DFT results

free-standing (110) film of 7 cation layers cut from zinc blende (F-43m) GaN, hkl relative to a 4.5 Å × 4.5 Å × 4.5 Å cell, unpassivated
functional: r2SCAN+rVV10
remark: not checked against measurements
average metal–nitrogen bond distance for surface N bonded to 3 cations: 1.88 Å
average net atomic charge (Bader) of surface nitrogen with 3 cation neighbors: -1.52 e

(11-20) slab in vacuum with 10 cation layers cleaved from bulk wurtzite AlN (space group P6_3mc), bare slab subjected to a biaxial strain of +2%
functional: r2SCAN+rVV10
remark: not checked against measurements
average metal–nitrogen bond distance for surface N bonded to 3 cations: 1.81 Å
average net atomic charge (Bader) of surface nitrogen with 3 cation neighbors: -2.34 e